Relaxed structures from a DFT study of S on Zn's site at the perfect screw dislocation in ZnS (F-43m)

They can include metastable forms and reference structures, such as a clean host or a free molecule. Learned potentials proposed many of the starting structures, and made any amorphous part.

The defect in the dipole's cell (S289Zn287, charge -2), relaxed in r2SCAN:
576
Lattice="20.1315 -18.6379 1.9058 19.5898 18.6379 -1.9058 0 0 15.2456" pbc="T T T"
S 11.781 8.844 -0.838
Zn 24.98 6.641 -0.67
Zn 27.188 9.741 -0.737
S 16.17 5.775 -0.582
S 22.779 5.859 -0.553
S 24.981 8.978 -0.592
Zn 13.969 9.638 -0.599
Zn 18.364 6.579 -0.519
S 18.367 8.91 -0.486
Zn 20.557 9.711 -0.483
S 13.989 11.949 -0.478
Zn 22.739 12.84 -0.398
S 20.551 12.042 -0.336
Zn 16.15 12.775 -0.331
S 22.7 15.169 -0.158
Zn 18.299 15.91 -0.051
S 16.142 15.095 -0.041
S 1.892 -0.373 0.192
Zn 4.067 0.436 0.231
Zn 37.178 0.359 0.291
Zn 11.913 -2.746 0.388
S 35.005 -0.446 0.394
S 8.469 -0.349 0.415
S 4.041 2.758 0.451
Zn 6.23 3.548 0.619
S 29.912 -3.597 0.732
Zn 30.549 0.289 0.701
Zn 32.716 3.436 0.658
S 6.233 5.869 0.663
S 30.522 2.66 0.837
S 32.715 5.784 0.798
Zn 8.444 6.62 0.886
Zn 29.709 -5.855 0.964
Zn 28.299 6.6 1.017
Zn 10.666 9.659 1.032
Zn 9.793 -5.763 1.137
S 10.66 2.674 1.067
S 28.291 8.945 1.14
S 28.295 -0.287 1.231
Zn 10.636 0.35 1.157
Zn 26.103 3.503 1.178
S 12.869 5.754 1.162
S 26.09 5.852 1.207
S 7.592 -6.556 1.325
Zn 12.875 3.427 1.277
Zn 15.066 6.545 1.316
S 15.071 8.87 1.325
Zn 23.867 9.742 1.329
S 9.803 -3.429 1.368
S 17.283 2.68 1.431
S 23.891 2.759 1.389
S 19.474 5.818 1.389
Zn 21.669 6.615 1.357
S 21.673 8.949 1.41
Zn 17.256 9.677 1.426
Zn 28.153 -2.548 1.509
S 15.119 -0.464 1.549
Zn 23.922 0.423 1.53
Zn 19.478 3.485 1.456
S 23.863 12.076 1.481
Zn 17.307 0.35 1.619
S 17.252 12.003 1.575
Zn 19.431 12.809 1.589
Zn 5.291 -2.66 1.659
S 21.723 -0.371 1.655
S 19.392 15.135 1.842
Zn 21.569 15.942 1.78
S 19.619 -3.511 2.004
S 26.149 -3.467 1.992
Zn 31.71 -2.861 1.963
Zn 15.242 -2.769 2.047
Zn 21.8 -2.693 1.972
S 5.173 -0.353 2.12
Zn 0.771 0.4 2.12
S 38.316 -0.405 2.166
Zn 19.756 -15.148 2.336
S 17.512 -6.64 2.332
S 24.139 -6.561 2.321
Zn 19.705 -5.835 2.257
S 13.072 -3.563 2.298
Zn 33.827 0.291 2.345
Zn 7.341 0.457 2.325
S 17.569 -15.945 2.391
S 19.755 -12.817 2.434
Zn 21.951 -12.016 2.44
S 21.951 -9.688 2.414
Zn 17.527 -8.969 2.442
Zn 26.367 -5.784 2.41
Zn 15.326 -12.089 2.543
Zn 24.155 -8.886 2.475
Zn 13.103 -5.878 2.55
S 33.831 2.65 2.534
S 7.341 2.771 2.537
S 15.329 -9.753 2.583
S 31.646 -0.51 2.556
S 28.575 -9.696 2.681
Zn 31.606 6.572 2.729
Zn 29.416 3.458 2.777
S 9.55 5.814 2.827
Zn 10.904 -8.924 2.873
S 30.825 -6.682 2.889
Zn 9.546 3.486 2.927
S 29.404 5.809 2.896
S 10.9 -6.585 2.995
Zn 11.762 6.563 3.04
S 11.762 8.882 2.977
S 27.196 2.758 3.085
Zn 24.982 6.634 3.12
Zn 27.188 9.739 3.071
S 11.801 -0.524 3.209
Zn 27.196 0.421 3.199
S 13.976 2.638 3.211
S 16.174 5.771 3.232
S 24.982 8.972 3.211
Zn 13.956 9.66 3.22
Zn 32.993 -5.878 3.317
Zn 6.473 -5.784 3.264
Zn 16.173 3.44 3.322
Zn 22.785 3.518 3.292
S 22.78 5.854 3.253
Zn 18.367 6.576 3.294
S 18.372 8.907 3.326
Zn 20.561 9.709 3.328
Zn 8.589 -2.617 3.428
Zn 13.982 0.301 3.412
S 20.587 2.725 3.369
S 13.949 11.975 3.354
Zn 22.742 12.839 3.411
S 6.422 -3.446 3.513
S 18.425 -0.416 3.549
S 24.999 -0.34 3.465
Zn 20.615 0.394 3.542
S 20.556 12.04 3.473
Zn 16.121 12.779 3.488
S 22.702 15.169 3.647
S 32.995 -3.603 3.744
Zn 35.121 -2.78 3.784
S 16.07 15.098 3.797
Zn 18.244 15.902 3.772
S 22.895 -3.476 3.898
Zn 18.52 -2.736 3.888
Zn 25.075 -2.647 3.864
S 16.345 -3.551 3.97
S 1.886 -0.375 4.005
Zn 4.062 0.435 4.043
Zn 37.168 0.353 4.099
S 20.875 -15.91 4.228
S 20.812 -6.603 4.178
Zn 16.405 -5.873 4.234
Zn 23.012 -5.798 4.195
Zn 11.915 -2.747 4.201
S 34.994 -0.453 4.202
S 8.47 -0.348 4.226
Zn 16.432 -15.198 4.316
Zn 23.062 -15.108 4.266
S 23.062 -12.78 4.349
Zn 18.635 -12.064 4.346
S 18.638 -9.731 4.346
Zn 20.836 -8.931 4.311
S 29.824 -3.501 4.336
S 4.04 2.758 4.263
S 16.439 -12.857 4.432
S 25.265 -9.658 4.402
S 14.213 -6.656 4.444
S 27.482 -6.54 4.38
Zn 6.229 3.552 4.431
Zn 25.261 -11.983 4.46
Zn 14.218 -8.985 4.502
Zn 30.496 0.304 4.538
Zn 32.714 3.431 4.47
S 6.234 5.875 4.476
Zn 27.478 -8.864 4.552
S 32.713 5.781 4.609
S 12.011 -9.723 4.748
Zn 29.719 -5.754 4.712
S 30.513 2.667 4.653
Zn 8.444 6.632 4.699
Zn 28.301 6.608 4.827
Zn 10.647 9.727 4.84
Zn 9.794 -5.763 4.947
S 10.661 2.678 4.878
S 28.293 8.951 4.949
Zn 10.637 0.354 4.968
Zn 26.083 3.546 4.991
S 12.868 5.766 4.967
S 26.085 5.88 5.012
S 7.593 -6.557 5.135
S 28.286 -0.367 5.095
Zn 12.874 3.437 5.086
Zn 15.067 6.55 5.125
S 15.074 8.875 5.128
Zn 23.871 9.739 5.136
S 9.805 -3.43 5.178
S 17.288 2.678 5.244
S 23.886 2.762 5.198
S 19.479 5.815 5.2
Zn 21.674 6.613 5.167
S 21.677 8.947 5.22
Zn 17.26 9.678 5.234
Zn 19.482 3.482 5.27
S 23.866 12.074 5.29
S 15.124 -0.465 5.362
Zn 17.312 0.348 5.433
Zn 23.902 0.429 5.368
S 17.256 12.003 5.375
Zn 19.436 12.807 5.394
Zn 5.292 -2.659 5.467
S 21.713 -0.376 5.465
S 19.398 15.133 5.633
Zn 21.574 15.943 5.581
S 19.616 -3.515 5.811
S 26.124 -3.461 5.805
Zn 31.562 -2.85 5.751
Zn 21.796 -2.699 5.779
Zn 28.29 -2.683 5.769
Zn 15.247 -2.769 5.862
S 5.173 -0.352 5.93
Zn 0.761 0.394 5.932
S 38.303 -0.41 5.976
Zn 19.751 -15.153 6.146
S 17.512 -6.641 6.144
S 24.114 -6.57 6.132
Zn 19.706 -5.838 6.072
S 13.075 -3.561 6.111
Zn 33.823 0.297 6.149
Zn 7.341 0.459 6.135
S 17.563 -15.95 6.2
S 19.751 -12.821 6.245
S 21.946 -9.693 6.226
Zn 26.323 -5.772 6.225
Zn 21.947 -12.021 6.251
Zn 17.527 -8.971 6.255
Zn 24.149 -8.894 6.29
S 33.833 2.654 6.345
S 7.343 2.774 6.347
Zn 15.325 -12.092 6.354
S 15.329 -9.755 6.394
Zn 13.105 -5.876 6.361
S 31.642 -0.494 6.357
S 28.571 -9.681 6.497
Zn 31.61 6.581 6.54
Zn 29.414 3.479 6.596
S 9.552 5.82 6.635
Zn 10.905 -8.921 6.684
S 30.766 -6.599 6.694
Zn 9.547 3.492 6.737
S 29.406 5.828 6.707
S 10.902 -6.582 6.806
Zn 11.76 6.582 6.841
S 11.762 8.904 6.766
S 27.183 2.814 6.885
Zn 24.98 6.646 6.937
Zn 27.19 9.743 6.883
S 11.803 -0.523 7.019
Zn 27.172 0.488 6.968
S 13.978 2.64 7.018
S 16.177 5.773 7.039
S 24.983 8.981 7.023
Zn 13.959 9.669 7.018
Zn 6.474 -5.784 7.073
Zn 16.175 3.442 7.132
Zn 22.787 3.519 7.111
S 22.783 5.856 7.066
Zn 18.37 6.577 7.104
S 18.375 8.908 7.134
Zn 20.564 9.709 7.137
S 13.961 11.986 7.14
Zn 32.937 -5.851 7.158
Zn 8.589 -2.616 7.238
Zn 13.983 0.303 7.221
S 20.59 2.722 7.182
Zn 22.746 12.838 7.22
S 6.423 -3.446 7.321
S 24.997 -0.336 7.278
S 20.559 12.04 7.28
Zn 16.136 12.784 7.289
S 18.429 -0.417 7.363
Zn 20.621 0.39 7.364
S 22.704 15.168 7.452
S 32.827 -3.555 7.624
Zn 35.015 -2.78 7.628
S 16.104 15.106 7.564
Zn 18.273 15.911 7.559
S 22.869 -3.479 7.711
S 29.431 -3.359 7.708
Zn 18.535 -2.736 7.708
Zn 25.039 -2.657 7.681
S 16.354 -3.548 7.783
S 1.886 -0.375 7.813
Zn 37.164 0.35 7.91
Zn 4.063 0.435 7.853
S 20.871 -15.914 8.039
S 20.813 -6.603 7.993
Zn 16.409 -5.87 8.046
Zn 23.016 -5.798 8.023
Zn 11.915 -2.745 8.011
S 34.984 -0.447 8.014
S 8.47 -0.347 8.036
Zn 16.433 -15.196 8.128
Zn 23.058 -15.11 8.077
Zn 20.836 -8.93 8.125
S 4.041 2.758 8.073
S 16.441 -12.856 8.244
S 23.061 -12.782 8.16
Zn 18.636 -12.063 8.157
S 18.638 -9.731 8.158
S 25.261 -9.657 8.217
S 27.432 -6.54 8.189
Zn 6.23 3.552 8.241
Zn 25.259 -11.981 8.273
Zn 14.222 -8.98 8.313
S 14.217 -6.651 8.255
Zn 30.526 0.333 8.336
Zn 32.724 3.452 8.281
S 6.238 5.875 8.286
Zn 27.474 -8.863 8.375
S 32.722 5.8 8.42
Zn 29.58 -5.581 8.454
S 30.527 2.702 8.464
Zn 8.448 6.636 8.509
S 12.014 -9.715 8.559
Zn 28.302 6.616 8.644
Zn 10.662 9.754 8.635
S 10.662 2.679 8.686
Zn 9.795 -5.761 8.758
Zn 10.638 0.355 8.777
Zn 26.081 3.559 8.816
S 12.869 5.766 8.765
S 26.084 5.895 8.828
S 28.294 8.959 8.763
S 7.594 -6.553 8.946
S 28.276 -0.144 8.885
Zn 12.874 3.438 8.891
Zn 15.067 6.552 8.929
S 15.074 8.877 8.928
S 9.805 -3.427 8.989
S 23.889 2.763 9.013
S 19.48 5.816 9.012
Zn 21.676 6.615 8.98
S 21.677 8.949 9.032
Zn 17.261 9.679 9.04
Zn 23.872 9.741 8.951
S 17.289 2.68 9.054
Zn 19.484 3.483 9.081
S 23.865 12.076 9.102
S 15.124 -0.463 9.171
Zn 17.312 0.35 9.243
Zn 23.923 0.425 9.201
S 17.262 12.005 9.178
Zn 19.441 12.811 9.202
Zn 5.294 -2.659 9.276
Zn 28.13 -2.383 9.329
S 21.724 -0.373 9.282
S 19.408 15.138 9.434
Zn 21.583 15.944 9.388
S 19.634 -3.507 9.632
S 26.104 -3.416 9.628
Zn 21.826 -2.695 9.624
Zn 15.247 -2.767 9.67
Zn 31.729 -2.754 9.678
S 5.173 -0.353 9.74
Zn 0.767 0.399 9.741
S 38.31 -0.405 9.784
Zn 19.711 -5.83 9.887
S 13.075 -3.559 9.921
Zn 7.341 0.457 9.944
S 17.564 -15.95 10.011
Zn 19.752 -15.151 9.957
S 21.953 -9.685 10.038
S 17.517 -6.635 9.956
S 24.139 -6.548 9.955
Zn 33.852 0.336 9.966
S 19.755 -12.818 10.055
Zn 21.95 -12.014 10.063
Zn 17.532 -8.964 10.066
Zn 24.155 -8.873 10.105
Zn 26.361 -5.726 10.062
Zn 15.333 -12.081 10.165
S 15.334 -9.746 10.205
Zn 13.106 -5.874 10.173
S 31.677 -0.427 10.17
S 33.849 2.685 10.158
S 7.342 2.771 10.158
S 28.584 -9.679 10.306
Zn 29.421 3.485 10.417
S 9.552 5.812 10.445
Zn 31.615 6.588 10.354
Zn 10.907 -8.916 10.496
S 30.777 -6.577 10.469
Zn 9.547 3.485 10.547
S 29.412 5.837 10.521
S 10.903 -6.577 10.618
Zn 11.763 6.565 10.643
S 11.768 8.884 10.561
S 29.685 -3.437 10.652
S 27.185 2.857 10.713
Zn 27.19 9.744 10.698
S 11.802 -0.523 10.829
S 13.977 2.641 10.826
S 16.174 5.774 10.847
Zn 24.983 6.644 10.759
S 24.982 8.981 10.84
Zn 13.961 9.654 10.827
Zn 32.956 -5.854 10.948
Zn 6.475 -5.783 10.885
Zn 27.204 0.541 10.893
Zn 16.174 3.443 10.941
Zn 22.79 3.522 10.924
S 22.783 5.859 10.88
Zn 18.368 6.578 10.914
S 18.372 8.909 10.944
Zn 20.562 9.711 10.949
S 13.977 11.967 10.936
Zn 8.589 -2.617 11.05
Zn 13.982 0.303 11.031
S 20.591 2.726 10.994
Zn 22.745 12.84 11.033
S 6.423 -3.445 11.132
S 25.018 -0.328 11.103
S 20.557 12.042 11.092
Zn 16.145 12.782 11.094
S 18.429 -0.413 11.174
Zn 20.622 0.394 11.173
S 22.704 15.17 11.265
S 33.054 -3.567 11.412
Zn 35.177 -2.741 11.429
S 16.162 15.101 11.39
Zn 18.316 15.916 11.379
S 22.935 -3.454 11.541
Zn 18.529 -2.733 11.513
S 16.351 -3.546 11.593
Zn 25.172 -2.656 11.622
S 1.889 -0.374 11.624
Zn 4.065 0.434 11.664
Zn 37.188 0.369 11.725
S 20.874 -15.911 11.849
S 20.823 -6.592 11.804
Zn 23.025 -5.772 11.838
Zn 11.915 -2.745 11.822
S 35.013 -0.424 11.826
S 8.47 -0.348 11.847
Zn 16.449 -15.179 11.939
Zn 23.061 -15.108 11.887
Zn 20.844 -8.919 11.936
Zn 16.41 -5.867 11.857
S 4.039 2.757 11.884
S 23.063 -12.78 11.97
Zn 18.645 -12.054 11.968
S 18.646 -9.722 11.969
S 25.266 -9.659 12.025
S 27.49 -6.542 12.007
S 16.45 -12.842 12.055
Zn 25.262 -11.982 12.082
Zn 14.225 -8.977 12.124
S 14.218 -6.648 12.067
Zn 6.229 3.546 12.052
Zn 32.724 3.451 12.095
S 6.233 5.867 12.097
Zn 27.474 -8.857 12.175
Zn 30.447 0.316 12.175
S 32.723 5.799 12.233
S 30.534 2.691 12.277
Zn 8.443 6.616 12.32
S 12.017 -9.709 12.371
Zn 29.751 -5.887 12.456
S 10.66 2.675 12.498
Zn 28.304 6.612 12.458
Zn 10.679 9.625 12.474
Zn 9.794 -5.76 12.571
S 28.319 -0.416 12.595
Zn 10.637 0.352 12.589
S 12.867 5.759 12.576
S 28.294 8.956 12.576
S 29.743 -3.583 12.746
Zn 12.874 3.431 12.702
Zn 26.089 3.557 12.653
S 26.086 5.892 12.653
Zn 15.065 6.546 12.741
S 15.074 8.869 12.741
S 7.593 -6.553 12.76
S 9.804 -3.427 12.802
S 23.889 2.771 12.829
S 19.476 5.819 12.824
Zn 21.673 6.616 12.792
S 21.673 8.951 12.846
Zn 23.869 9.741 12.766
S 17.286 2.682 12.865
Zn 19.482 3.485 12.891
Zn 17.259 9.677 12.853
S 23.862 12.076 12.917
S 15.121 -0.462 12.983
Zn 23.919 0.431 12.993
S 17.262 12.003 12.992
Zn 19.44 12.809 13.016
Zn 5.294 -2.66 13.088
S 21.72 -0.37 13.094
Zn 17.31 0.352 13.053
Zn 21.591 15.945 13.207
S 19.42 15.136 13.263
S 19.624 -3.508 13.437
Zn 31.849 -2.83 13.369
Zn 21.81 -2.696 13.403
S 26.314 -3.401 13.476
Zn 15.245 -2.766 13.481
S 5.173 -0.354 13.552
S 38.321 -0.401 13.6
Zn 0.776 0.403 13.555
Zn 19.711 -5.832 13.694
S 13.074 -3.56 13.732
S 17.575 -15.936 13.824
Zn 19.762 -15.144 13.769
S 21.954 -9.686 13.848
S 17.516 -6.635 13.767
S 24.142 -6.561 13.756
Zn 26.34 -5.659 13.821
Zn 33.843 0.318 13.782
Zn 7.341 0.454 13.757
S 19.759 -12.813 13.867
Zn 21.953 -12.013 13.873
Zn 17.533 -8.964 13.877
Zn 24.157 -8.877 13.911
Zn 15.334 -12.08 13.977
S 15.335 -9.745 14.017
Zn 13.105 -5.875 13.984
S 31.677 -0.491 13.968
S 33.845 2.669 13.97
S 7.34 2.768 13.97
S 28.579 -9.702 14.114
Zn 29.409 3.458 14.21
Zn 31.607 6.575 14.164
Zn 10.907 -8.918 14.308
S 9.55 5.804 14.26
S 29.406 5.813 14.333
S 30.854 -6.72 14.37
S 10.902 -6.579 14.43
Zn 9.545 3.478 14.361
Zn 27.25 0.362 14.466
S 27.2 2.74 14.508
Zn 11.768 6.532 14.471
S 11.8 -0.524 14.642
S 13.974 2.641 14.64
Zn 6.472 -5.784 14.699
Zn 22.785 3.522 14.734
Zn 33.013 -5.883 14.759
Zn 13.98 0.303 14.843
S 20.587 2.727 14.806
Zn 16.171 3.443 14.754
S 6.419 -3.446 14.947
Zn 8.586 -2.618 14.863
S 25.023 -0.342 14.893
S 18.425 -0.414 14.985
Zn 20.616 0.394 14.98
S 33.042 -3.604 15.185
Zn 35.161 -2.769 15.223
Zn 25.065 -2.69 15.202
S 22.882 -3.478 15.342
Zn 18.527 -2.733 15.322
S 16.349 -3.548 15.404
S 20.817 -6.601 15.615
Zn 23.022 -5.796 15.626
S 20.877 -15.907 15.663
Zn 23.064 -15.106 15.7
Zn 20.84 -8.927 15.745
Zn 16.406 -5.87 15.668
Zn 16.444 -15.186 15.752
S 23.063 -12.78 15.783
Zn 18.641 -12.058 15.78
S 18.642 -9.727 15.781
S 25.266 -9.66 15.835
S 27.482 -6.55 15.795
S 16.446 -12.848 15.867
Zn 25.261 -11.983 15.894
Zn 14.22 -8.982 15.936
S 14.215 -6.653 15.878
Zn 27.478 -8.867 15.98
S 12.012 -9.719 16.183
